1. GaAlNAs (P3m1): DFT (PBEsol) unit cell dimension a 3.564 Å, unit cell dimension c 5.981 Å, crystal density 4.686 g cm⁻³, mean distance to the closest neighbouring atom 2.059 Å, ⟨d_NN⟩ for Al 1.881 Å
2. TaVNb2As2P2 (Pmn21), 2 + 2 superlattice: DFT (PBEsol) crystal density 8.321 g cm⁻³, mean distance to the closest neighbouring atom 2.472 Å, unit cell dimension a 3.366 Å, lattice constant b 6.617 Å, unit cell dimension c 11.28 Å, mean Ta–neighbor distance (6 nearest neighbors) 2.556 Å
3. In2Al2SbAs2P (Pmm2), 1 + 1 superlattice: DFT (PBE) formation energy -0.28 eV/atom
4. PtO2, two-dimensional crystal, two layers, parallel, O over O: rSCAN valence band maximum below the vacuum level 7.38 eV
5. GeSb2Se4, two-dimensional crystal, two layers, parallel, Se over Se: DFT-LDA adhesion energy between the two layers 0.129 J/m²
6. CdHgZn2Se2Te2 (Pmm2), 2 + 2 superlattice: rev-vdW-DF2 average volume per atom 29.6 Å3/atom
7. TaNbPSbS2 (Pm), 2 + 2 superlattice: DFT (PBE) average volume per atom 19.5 Å3/atom
8. Ga2AlBP4 (Pm): RPBE average volume per atom 19.0 Å3/atom